orthorhombic Ta$_{2}$O$_{5}$ (Pmmn), cell parameters taken from V$_{2}$O$_{5}$ / rVV10 / average nearest-neighbor distance: 1.837 Å / average distance from the Ta site to its 5 nearest neighbors: 1.931 Å
trigonal GaAl$_{3}$N$_{2}$As$_{2}$ (P3m1), cell parameters taken from GaAl$_{3}$N$_{2}$P$_{2}$ / r²SCAN / average nearest-neighbor distance: 2.061 Å / average distance from the As site to its 4 nearest neighbors: 2.316 Å
orthorhombic V$_{2}$Cu (Fmmm), cell parameters taken from V$_{2}$Pd / PBEsol / average nearest-neighbor distance: 2.590 Å / average distance from the Cu site to its 12 nearest neighbors: 2.700 Å
trigonal Hg$_{3}$SSe$_{2}$ (P3m1), cell parameters taken from Cd$_{3}$SSe$_{2}$ / r²SCAN / average nearest-neighbor distance: 2.608 Å / average distance from the Hg site to its 4 nearest neighbors: 2.621 Å
BaMo2O4 (I41/amd), on the lattice of CaMo2O4 / r²SCAN / average nearest-neighbor distance: 2.111 Å / average distance from the Ba site to its 4 nearest neighbors: 2.361 Å
tetragonal LaZn$_{4}$ (I4/mmm), cell parameters taken from LaAu$_{4}$ / r²SCAN / average nearest-neighbor distance: 2.684 Å / average distance from the Zn site to its 9 nearest neighbors: 2.994 Å
cubic Dy$_{2}$CuAu (Fm$\bar{3}$m), applied [110]–[001] shear of +3% / PBEsol / average nearest-neighbor distance: 2.983 Å / min. Au–1NN distance: 2.990 Å / maximum first-shell bond length around gold: 3.066 Å
rhombohedral Na$_{2}$ScInCl$_{6}$ (R3), cell parameters taken from Na$_{2}$ScInBr$_{6}$ / r²SCAN / average nearest-neighbor distance: 2.674 Å / average distance from the Cl site to the atoms in its nearest-neighbour shell: 2.826 Å